an intermediate of the gas-phase ligand exchange Mo((CH3)3CN)2Cl2 + AlH3 → MoH((CH3)3CN)2Cl + AlH2Cl, singlet, with both the old and the new bonds | r²SCAN-D4//ωB97X-D3(BJ) (remark: not checked against measurements) | ΔH(298 K) relative to separated reactants: -124.8 kJ mol⁻¹
Si2Cl6 adsorbed on Si(111), with one Cl on each top Si atom, coverage 0.87 per nm², intact | r²SCAN+rVV10 (remark: not checked against measurements) | electronic adsorption energy ΔE_ads, exothermic negative: -0.36 eV
Ga,V-codoped polar orthorhombic HfO2 (Pca2₁) with 9.38% Ga and 9.38% V on the cation sites, zero stress, single Hf26Ga3V3O64 SQS, single domain, axis 1 ∥ long axis, axis 3 ∥ P (fluorite reference) | r²SCAN (remark: not checked against measurements; functionals disagree widely) | piezoelectric stress constant e33: -2.71 C/m²
amorphous multicomponent oxide with In, Ga and Zn cations in a mole ratio of 1:4:1, O atom (bonded to 3 Ga; 3.39 Å from the defect) at interstitial H (charge -1; as a hydroxyl; nearest metals Ga at 2.4 Å, Zn at 2.4 Å, Ga at 2.5 Å, Ga at 2.5 Å and In at 2.8 Å) | r²SCAN (remark: not checked against measurements; a learned potential made the glass; metals trap two of the electrons, and in HSE06 such forms are almost never as stable as charge +1; without the cell's charged background, about 0.2 eV higher per unit of positive charge; with the core hole its sign may differ) | initial-state ΔBE(O 1s) vs. the O mean in the defect-free film: 0.22 eV | initial-state oxygen 1s core-electron binding energy minus that of the same atom without the defect: -0.07 eV
HCO adsorbed on Ir(111) precovered with 7.8 Cl per nm², 1.03 nm² cell | rev-vdW-DF2 (remark: the layer rearranges into a higher form than its reference, and a lower one may exist; the search may have missed a lower arrangement of the layer) | Bader charge on the adsorbate (net): -0.03 e | work function shift upon adsorption: -0.01 eV | wavenumber of the stiffest harmonic adsorbate mode: 2641 cm⁻¹
beta-Ga2O3, carbon at the oxygen position adjacent to titanium at the gallium position (C_O–Ti_Ga), charge 0, spin 1/2, on the Ga site with 6 O at a mean 2.00 Å and the O site with 3 Ga at a mean 1.87 Å, about Cs symmetry, nucleus: Ti with 1 C at 1.91 Å and 5 O at 1.92 to 2.15 Å, part of the defect, 1.91 Å from the atom with the most spin | r²SCAN on HSE06 geometries (remark: transition-metal guests' couplings missed their lab check; this charge is never the stable one; much of the isotropic part may be the PAW potential's error; the orbital term is left out, and may be large; in a test radical the isotropic part was over 25% off the all-electron value) | A_iso(⁴⁷Ti): 1.86 MHz
Ge(100)(2×1) with two H atoms per dimer (one on each Ge), etch step (*Ge)2(*GeH)Ge(OH) + H2O(g) → (*Ge)(*GeH)Ge(OH)2 + *GeH (H2O breaking the Ge-Ge back bond), cell area 1.28 nm² | transition-state theory on HSE06-D3(BJ)//r²SCAN+rVV10 (remark: r2SCAN+rVV10 missed its lab check on barriers) | log10 of the reaction rate per free site in s⁻¹ from the gas phase at 1 Torr and 25 °C: -20.0 | log10 of the reaction rate per free site in s⁻¹ from the gas phase at 1 Torr and 250 °C: -10.8 | log10 of the reaction rate per free site in s⁻¹ from the gas phase at 1 Torr and 600 °C: -5.7 | log10 of the forward rate constant (s⁻¹) at 25 °C, starting from the adsorbed reactant: -17.1 | log10 of the forward rate constant (s⁻¹) at 250 °C, starting from the adsorbed reactant: -5.1 | log10 of the forward rate constant (s⁻¹) at 600 °C, starting from the adsorbed reactant: 1.3
V-substituted SiGe (F-43m, 3.12% V occupancy on the Si site, 7.3×10²⁰ cm⁻³), chemically ordered alloy, periodic neutral impurities, r2SCAN lattice of the undoped host, spin-orbit coupling neglected | LAK on r²SCAN geometries (remark: not checked against measurements) | mean energy of the majority-spin V d level in the valence band above the valence band edge: -0.58 eV | bottom of the majority-spin V d level in the valence band (above the valence band edge): -1.18 eV | upper edge of the V d states within the valence band in the majority-spin channel, referred to the VBM: -0.33 eV | majority-spin V d-level occupancy in the VB: 100 % | share on V of the majority-spin V d level in the valence band: 56 %
F-covered α-cristobalite SiO2(101), 4.9 F per nm², ligand transfer F* + CH3COOH → CH3COO* + HF, which hands CH3COO to a top Si atom (originally bonded to 3 O and 1 F), 1.63 nm² supercell | HSE06-D3(BJ)//r²SCAN+rVV10 (remark: not checked against measurements) | pre-reaction adsorption energy, negative for a bound state: -0.48 eV | overall reaction energy, separated reactants to separated products: 0.44 eV | reaction energy to the adsorbed products, referenced to the separated reactants, excluding desorption: -0.02 eV | product desorption energy: 0.46 eV
interstitial H near the interface of SiO2 on Si(001), 0.5 Å into the Si from interface 1, bonded to 2 Si at charge +1, bonded to 1 Si at charge -1, Fermi level at the VBM of Si, against H2 molecules | HSE (remark: one site in one model; its depth differs with its charge; not checked against measurements) | formation energy, charge state +1: 0.58 eV | formation energy, charge state -1: 2.21 eV
gaseous GeClBr2, name: dibromochlorogermyl radical | G0W0@ωB97X-D3(BJ)//ωB97X-D3(BJ) (remark: not checked against measurements) | binding energy of occupied level 13, counted from the highest, with levels of like energy grouped: 14.0 eV | binding energy of occupied level 14, counted from the highest, with levels of like energy grouped: 17.3 eV | binding energy of occupied level 15, counted from the highest, with levels of like energy grouped: 17.8 eV | binding energy of occupied level 16, counted from the highest, with levels of like energy grouped: 24.4 eV | binding energy of occupied level 17, counted from the highest, with levels of like energy grouped: 24.8 eV | binding energy of occupied level 18, counted from the highest, with levels of like energy grouped: 25.7 eV
α-Al2O3, hafnium at the aluminum position adjacent to the oxygen self-interstitial (Hf_Al–O_i), charge +2, spin 1/2, about C1 symmetry, nucleus: O with 1 O at 1.35 Å, 1 Al at 1.78 Å and 1 Hf at 2.45 Å, part of the defect and with the most spin | HSE | ¹⁷O A-tensor eigenvalue of smallest magnitude: 48.0 MHz | ¹⁷O A-tensor eigenvalue of intermediate magnitude: 49.8 MHz | largest-magnitude principal value of the ¹⁷O hyperfine tensor: -234 MHz | core-polarisation term of the isotropic ¹⁷O HFCC: 80.3 MHz
Hf (P63/mmc), interstitial C, most stable site, C next to 6 Hf, C taken from diamond | r²SCAN+rVV10 on rescaled r²SCAN geometries (remark: the same calculation in r2SCAN missed its lab check on heats of solution) | heat of solution without zero-point correction: -2.15 eV
ζ-Nb2O5, tantalum at the niobium position (Ta_Nb) | HSE | nearest-neighbor Ta-O distance (charge state 0): 1.81 Å | Ta off-site displacement, q = 0: 0.03 Å
4H-SiC, aluminum at the silicon position adjacent to a carbon-on-silicon antisite (Al_Si–C_Si), kk configuration on the Si sublattice in 4H, 0 charge state, total spin 1/2, near-C1 symmetry | PBEsol on HSE06 geometries | combined contribution of all aluminum atoms to the net spin magnetisation: 0.03 electrons | combined contribution of all carbon atoms to the net spin magnetisation: 0.90 electrons | combined contribution of all silicon atoms to the net spin magnetisation: 0.07 electrons
an α-In2Se3-type monolayer of In2O3, relaxed from a polar start, fourfold metal below and sixfold above | r²SCAN+rVV10 (remark: not checked against measurements; the polar form has no barrier to reversal; another form is lower than the polar one) | shortest In-O bond distance (In coordination number 4): 2.00 Å | max. In-O distance (In CN = 4): 2.09 Å | shortest In-O bond distance (In coordination number 6): 2.09 Å | max. In-O distance (In CN = 6): 2.36 Å
binding of C2H7NO to [Co(C2H7NO)(H2O)4]³⁺ in water to give [Co(C2H7NO)2(H2O)2]³⁺ and 2 H2O, ligand, in any protonation state: ethanolamine | ωB97M-V/SMD//B3LYP-D4 with no outer waters (remark: this method missed its lab check; the method's mean absolute error on like measurements is 9.3 log units) | log stability constant (log₁₀ K) at 25 °C: 15.0 | standard Gibbs energy of reaction (Δ_rG°) at 25 °C: -85.5 kJ mol⁻¹
the reaction Ru(dmbd)(CO)3* → Ru(CO)3* + dmbd* on Al-terminated RuAl(100) precovered with 1.2 dmbd per nm², 1.61 nm² cell, dmbd: 2,3-dimethylbutadiene | harmonic transition-state theory on optB88-vdW//rev-vdW-DF2 (remark: the same calculation in rev-vdW-DF2 missed its lab check on clean surfaces' barriers; any barrier to entering the layer is left out; may be too fast, as any rise to the separated fragments isn't counted) | decadic logarithm of the reactive sticking coefficient at 300 °C in the absence of blocking by the layer: 0.0
film of Hf0.5Zr0.5O2 on SiO2-covered Si(001), O atom (bonded to 1 Si at 1.61 Å and 1 Zr at 1.97 Å with an angle of 125°; 5.1 Å from the defect's centre; 2.2 Å into the amorphous SiO2 from the SiO2/Hf0.5Zr0.5O2 interface nearest the channel's lower face) at interstitial H (charge -1; 1.8 Å into the amorphous SiO2 from the SiO2/Hf0.5Zr0.5O2 interface nearest the channel's lower face) in a stack | PBEsol ΔSCF on HSE06 geometries (remark: atoms' shifts narrowly missed their lab check; one small model of the interface) | O 1s core-level shift (CLS) referenced to the same atom in the defect-free cell: -0.31 eV | initial-state part of the defect-induced O 1s BE shift (same atom, with vs. without the defect): -0.36 eV | final-state contribution to the O 1s core-level shift relative to the same atom without the defect: 0.05 eV
zb-AlN:Li,Si with Li on 12.5% and Si on 25% of cation sites, 0 GPa, Al30Si12Li6N48 quasirandom supercell, single configuration | DFT-LDA (remark: not checked against measurements) | lattice constant a: 4.299 Å
B4 ZnO, copper at the zinc position adjacent to an interstitial lithium atom (Cu_Zn–Li_i), charge 0, Cs symmetry, local vibrational mode: the 7th highest of 7, mainly a stretch of Zn-Li, in a phonon gap | r²SCAN | proportion of the vibrational mode's kinetic energy localised on the lithium of the defect: 0.28 | mode kinetic energy fraction on O at 1.85 Å from the defect Li atom (higher value of 2 such neighbors): 0.18 | mode kinetic energy fraction on O at 1.85 Å from the defect Li atom (lower value of 2 such neighbors): 0.11 | kinetic energy distribution (KED) fraction for one zinc atom in the vicinity of the defect: 0.07 | squared amplitude of the normalised mass-weighted eigenvector on a Zn atom 2.43 Å from the defect Li, larger of 2 such values: 0.06 | lesser of the fractional contributions to the mode kinetic energy from the 2 Zn neighbours 2.43 Å away from the Li of the defect: 0.04
Sb monomer at a close-packed step on Cu(100) | transition-state theory on RPBE with r²SCAN+rVV10's prefactor (remark: the same calculation in r2SCAN+rVV10 missed its lab check on barriers; the prefactor is assumed, and may be tenfold off) | rate constant k(25 °C) per path for descent of the step by the exchange mechanism: 2800 s⁻¹ | rate constant k(100 °C) per path for descent of the step by the exchange mechanism: 180000 s⁻¹ | rate constant k(250 °C) per path for descent of the step by the exchange mechanism: 2e+07 s⁻¹ | rate constant k(400 °C) per path for descent of the step by the exchange mechanism: 2.7e+08 s⁻¹
fluorinated rutile SnO2(110) (9.3 F/nm²), reaction Sn* + 4 F* + 3 Htfac(g) → Sn vacancy + SnF(tfac)3(g) + 3 HF(g) (tfac = trifluoroacetylacetonate) at a top Sn atom (originally bonded to 5 O and 1 F), 1.29 nm² supercell | ωB97M-V//r²SCAN+rVV10 (remark: r2SCAN+rVV10 missed its lab check on which materials etch; sensitive to the slab's thickness) | overall reaction energy per atom removed: 5.42 eV
Ca-Si co-doped wurtzite GaN with 16.7% Ca and 16.7% Si on the cation sites, (0001) film, in-plane biaxial strain 0%, a single quasi-random Ga32Ca8Si8N48 configuration | HSE06 on r²SCAN+rVV10 geometries (remark: this method missed its lab check) | theoretical VBM–CBM gap (counting any defect levels): 2.65 eV
TS of the protolysis Hf(CH3O)2Cl2(g) + CH3OH(g) → Hf(CH3O)3Cl(g) + HCl(g), on the singlet surface | ωB97X-D3(BJ) | imaginary-mode wavenumber (magnitude): 37 cm⁻¹ | Hirshfeld charge of the first reactant fragment: 0.04 e
RuO4 + HF → RuO3(OH)F addition transition state in the gas phase, on the singlet surface | ωB97X-D3(BJ) | imaginary-mode wavenumber (magnitude): 739 cm⁻¹ | Hirshfeld charge of the first reactant fragment: 0.18 e
Ta(CH3)3Cl2* → Ta(CH2)(CH3)2Cl2* + H* on I-precovered, Si-terminated TaSi2(10-12) (6.5 I/nm²), supercell area of 1.53 nm² | harmonic transition-state theory on r²SCAN+rVV10//rev-vdW-DF2 (remark: the same calculation in rev-vdW-DF2 missed its lab check on clean surfaces' barriers; the surface itself rearranges; an adsorbed state may be short-lived; the layer rearranges into a higher form than its reference, and a lower one may exist; the search may have missed a lower arrangement of the layer; may be too fast, as any rise to the separated fragments isn't counted) | log10 of the forward rate constant in s⁻¹ at 200 °C: -13.7 | log10 of the forward rate constant in s⁻¹ at 300 °C: -9.5 | log10 of the forward rate constant in s⁻¹ at 400 °C: -6.5
Al(CH3)(NH2)Cl···NH3 precursor complex on the gas-phase protolysis pathway to Al(NH2)2Cl + CH4, spin-zero state | ωB97X-D3(BJ) | molar entropy at 298 K and 1 bar referenced to the isolated reactants: -131.5 J/(mol K) | Hirshfeld charge of the first reactant fragment: -0.32 e
W at the coincidence interface between Cu(111) and bilayer graphene, most open Cu site, substitutional, solute density 1 per 0.66 nm², matching ratio 12:13 surface cells, θ = 16.1°, graphene strain of -1.5% and -1.5% | r²SCAN+rVV10 (remark: not checked against measurements; an idealized interface, with no sites tried inside the graphene) | solute binding energy relative to a substitutional site in bulk Cu, negative if bound: 0.55 eV
gaseous SeH(tBu), name: (tert-butyl)hydridoselenium | binary-encounter-Bethe (BEB) theory on G0W0 levels//ωB97X-D3(BJ) (remark: this method missed its lab check) | maximum total EI cross section: 16.7 Å²
Sb at the coincidence interface of Mo(001) with TiN(001), substituting on the most open Mo site, one solute atom per 0.79 nm², matched at 8:9 surface cells, rotated by 45°, TiN strained by -0.7% and -0.7% | r²SCAN (remark: not checked against measurements; an idealized interface, with no sites tried inside the TiN) | solute binding energy relative to a substitutional site in bulk Mo, negative if bound: 0.05 eV
the gas-phase dissociative electron attachment e⁻ + SiMe2Ph → SiMePh + CH3⁻ | CCSD(T)//ωB97X-D3(BJ) (remark: not checked against measurements) | thermochemical threshold at 0 K: 2.55 eV